Calculated properties

Formula; Symmetry; Case; Method; Remark; Frequency of the lowest Γ-point optical mode (negative values denote imaginary frequencies) [cm⁻¹]
BaPt3Cu2; P6/mmm; -; PET-OMAD-S (machine-learned potential); -; 68.66
Sc5AgAu4; P4/mmm; -; PET-OMat-S (machine-learned potential); -; 36.73
SrPdAl3; I4mm; -; PBEsol; -; 103.0
GaAlBSb3; Cm; -; PET-OMAD-S (machine-learned potential); -; 58.50
TiVO3; Pm-3m; -; PET-OMat-S (machine-learned potential); not the ground state; -240.6
C38H22; P21/c; -; rVV10; doubtful: the cell isn't fully relaxed; 31.75
LaAuOS; Cmme; -; SevenNet-0 (machine-learned potential); -; 34.54
IrPtNiGa; P4/nmm; -; MACE-MPA-0 (machine-learned potential); -; 58.77
MgCdZnSe3; Imm2; -; PET-OMAD-S (machine-learned potential); -; 44.43
AuSnSb; F-43m; -; PBEsol; -; 93.43
Ca2Fe2Cu; Immm; -; PBEsol; not the ground state; 110.4
La2Au3Al4Ge; P-4m2; -; PET-OMat-S (machine-learned potential); -; 18.04
Hf2FePdP2; P-4m2; -; PBEsol; -; 103.8
VFe3; Pm-3m; -; MACE-MPA-0 (machine-learned potential); -; 138.9
Hf2SnV2Se10; P-3m1; -; LDA; -; 14.51
CBrN; I4mm; at 4 GPa; rVV10; -; 182.7
ScTi2BiO6; I4mm; -; PET-OMat-S (machine-learned potential); -; 42.86
ScIn2AlN4; I4/mmm; -; MACE-MPA-0 (machine-learned potential); -; -250.3
RbCuGeF6; P312; -; PBEsol; -; -47.09
HfMnIr2Co2Ga2; P-4m2; -; PET-OMat-S (machine-learned potential); -; 91.65
dhcp Al; P63/mmc; -; EAM (force field); -; 84.23
IrSbS; P21/c; -; PET-MAD-S 1.6 (machine-learned potential); -; 97.93
C18H10F2N2O4; P-1; at 1 GPa; rVV10; -; 64.84
C2Cl4N3P; Cmcm; at 6 GPa; rVV10; -; 42.74